Simulation summary

1. COH* → CO* + H* step on Al-terminated D0₂₃-ZrAl3(110): harmonic transition-state theory on optB88-vdW//rev-vdW-DF2 (remark: the same calculation in rev-vdW-DF2 missed its lab check on barriers) log10 of the forward rate constant in s⁻¹ (200 °C) 9.3, log10 of the forward rate constant in s⁻¹ (300 °C) 10.0, log10 of the forward rate constant in s⁻¹ (400 °C) 10.5, log10 of the backward rate constant in s⁻¹ (300 °C, per site at unit coverages) -0.3
2. SiC in F-43m, Si on C's site at the C core of the Lomer edge dislocation, Burgers vector 1/2⟨110⟩, line along ⟨110⟩, glide plane (001), core structure: 5/7 ring, one defect per 12.3 Å of line: HSE06 on r²SCAN geometries (remark: the same calculation in r2SCAN missed its lab check in Si; the crystal between the cell's cores is strongly sheared) binding energy to the dislocation (positive if they attract, Fermi level 0.34 eV above the valence band) 2.32 eV, binding energy to the dislocation (positive if they attract, Fermi level 2.18 eV above the valence band) 2.17 eV
3. monolayer of SnS-type PbGeTe2 with Ge and Te in the top sublayer and Pb and Te in the bottom sublayer, containing an uncharged 180° domain wall, domain period of 6 cells (two walls), walls started on rows of upper-side metal atoms: LDA (remark: not checked against measurements; the wall may be at a saddle, and functionals differ widely) wall energy (negative if stripes are preferred) 24.76 meV/Å, peak polar displacement between the walls as a share of the uniform layer's 0.91
4. monoclinic HfO2 in P21/c, Al-Lu pair (Al_Hf–Lu_Hf), charge -1, spin 1/2, about C1 symmetry, nucleus: O with 1 Al at 1.89 Å, 1 Hf at 2.14 Å and 1 Lu at 2.57 Å, with the most spin: r²SCAN on HSE06 geometries (remark: this charge is never the stable one) quadrupole coupling eQVzz/h of ¹⁷O -8.83 MHz, net spin on the atom (in its Voronoi cell) 0.528 electrons
5. amorphous Ga-Zn oxide (Ga:Zn = 2:1), O atom (neighbours Ga at 1.86 Å (which has 4 O), Ga at 1.89 Å (4 O), Ga at 1.90 Å (4 O)), defect-free, quenched sample 8: HSE06 ΔSCF on r²SCAN geometries (remark: not checked against measurements; a learned potential made the glass) core-level O 1s binding-energy shift (relative to its element's mean in the defect-free film) 0.52 eV
6. Si(SiH3)3–Br + H3PO4 reaction in water (Si–Br cleavage, cluster model of Si following a halogen etch), 3 extra explicit H2O, [etchant] = 1 M, associative pathway: ωB97M-V/C-PCM//B3LYP-D4 (remark: this method missed its lab check) Gibbs energy barrier at 25 °C (largest rise from the reactants or any minimum reached first) 23.4 kJ/mol, log10 of the Eyring rate per bond in s⁻¹ (25 °C, 1 mol/L of etchant) 8.7
7. conversion of [SiH2(OH)(BH3)]⁻ and NH2OH to [BH4]⁻ and SiH2(OH)(ONH2) in water, pure water as a continuum only, non-dissociated solutes at 1 mol/L: r²SCAN-D4/SMD//B3LYP-D4 (remark: checked against only a few measurements; continuum solvation is poor at so high a charge) Gibbs energy of reaction at 25 °C -88.9 kJ/mol
8. Ir in Fm-3m, adsorbed atomic Cl on the (111) surface, stepped (332) slab, no reconstruction, step type: B (close-packed, triangular microfacet), terrace width: 12.5 Å, coverage: 1 Cl per 8.1 Å of step, site: step, bonded neighbors: 2 edge Ir: GGA-PBEsol (remark: not checked against measurements) energy relative to its best terrace site -0.58 eV
9. MoSi2 (C11b), (103)[010] symmetric tilt GB, P on Si site, one solute per 0.99 nm² of boundary area: r²SCAN (remark: not checked against measurements) segregation energy from a substitutional site in bulk MoSi2 (negative if bound) (most stable site) 0.01 eV
10. initially clean Mo(100) surface with F at a coverage of 7.6 × 10¹⁴ cm⁻², recoil ejection of MoF from the surface, collective kick of the MoF unit (shared ligands in) along the surface normal, outward, 8 Mo–Mo and 1 F–Mo bonds to the surface, Mo at −1.60 Å relative to the highest atom, 0.79 nm² cell, 0 K, one 7.767 eV trajectory: r²SCAN molecular dynamics rise of the MoF (at 15.51 fs) 0.54 Å, rise of the MoF (at 32.62 fs) 1.05 Å, rise of the MoF (at 51.42 fs) 1.53 Å, rise of the MoF (at 73.06 fs) 2.01 Å, rise of the MoF (at 102.48 fs) 2.55 Å, rise of the MoF (at 134.8 fs) 3.04 Å
11. monoclinic ZrO2, vanadium replacing Zr, net spin moment: 1 μB for charge 0, 2 μB for charge -1: DD-r²SCAN (remark: the carrier changes its orbital on the way; the host also self-traps holes; from an extrapolated curve; such barriers missed their lab check, and real ones can be far lower) classical capture barrier from the configuration-coordinate curves (hole capture at charge -1) 1.02 eV
12. indium zinc oxide (amorphous, 1 In per 5 Zn), In atom (neighbours O at 2.03, 2.05, 2.05 and 2.10 Å; nearest metal Zn at 2.95 Å), defect-free, melt-quenched sample 6: LAK ΔSCF on r²SCAN geometries (remark: not checked against measurements; a learned potential made the glass) core-level In 3d binding-energy shift (relative to its element's mean in the defect-free film) 0.34 eV